{"formula": "freestanding (011)-oriented ZrO2 thin film 8 cation layers thick, cut from the ferroelectric orthorhombic Pca2_1 phase", "case": "in-plane lattice biaxially strained by +3%, c is the polar axis, negative face decorated with H⁺ and positive face with OH⁻, each at 1 per 40 Å²", "xc": "r2SCAN+rVV10", "remark": "not checked against measurements", "effective coordination number in cation layer 7 (counted from the polarization's positive face)": 6.5, "effective coordination number in cation layer 8 (counted from the polarization's positive face)": 5.1}